Calculated properties

We ran ωB97M-V//ωB97X-D3(BJ) on the gas-phase dissociation CHF=CF⁺ → C2HF + F⁺ (parent molecule: 1,2-difluorovinyl radical) (remark: not checked against measurements; a ground state's spin is unsure) and found that its dissociation energy at 0 K is 10.18 eV.

When the gas-phase dissociation GeCl3(Me-amd)⁻ → GeCl3⁻ + Me-amd (Me-amd: N,N'-dimethylacetamidinato) is calculated with ωB97M-V//ωB97X-D3(BJ) (remark: not checked against measurements), the dissociation energy at 0 K is 0.65 eV.